First-principles data

crystal, symmetry, functional, remark, result
Cu(OH)F, "P21/c, #14", r²SCAN+rVV10, -, hole effective mass along [010] 3.9 m₀; mh* (12° from c*) 10 m₀; valence-band hole effective mass at an angle of 12° to a 19 m₀
KPdF3, "Pm-3m, #221", r2SCAN, -, largest sphere-integrated spin magnetisation 1.21 μ_B
LaPdPtGa, "P-3m1, #164", r2SCAN, -, bare plasma frequency ωpl 4.73 eV; Fermi-surface rms average of vF 6.24 ×10⁵ m/s; λ × ρ0 14.6 ×10⁻¹⁶ Ω m²; lowest free-carrier plasma energy 3.70 eV; largest principal value of ωp 5.17 eV; electrical resistivity times electron mean free path (ρ·λ) for transport along the best axis 12.6 ×10⁻¹⁶ Ω m²
Bi2CrSe4Cl, "C2/m, #12", r²SCAN+rVV10, -, minimum chromium–selenium bond distance d_min 2.56 Å; minimum bismuth–selenium bond distance d_min 2.77 Å; minimum bismuth–chlorine bond distance d_min 3.12 Å
ordered Sr2Ga0.5Al0.5, "P4/mmm, #123", r2SCAN, "metallic, and in good metals electrons carry most of the heat", K/μ 1.39; longitudinal acoustic velocity 3.54 km s⁻¹; vt 2.15 km s⁻¹; average speed of sound 2.37 km s⁻¹; Debye temperature θD 209 K; minimum lattice thermal conductivity 0.38 W/mK
Ca2EuI6, "C2/m, #12", r²SCAN+rVV10, -, μ_Eu 6.93 μ_B
LaYS2, "R3m, #160", HSE06, -, calculated Eg 0.0 eV
CeFeCl6, "C2/m, #12", r²SCAN+U+rVV10, -, hole mass along an axis tilted 3° from [101] 46 m₀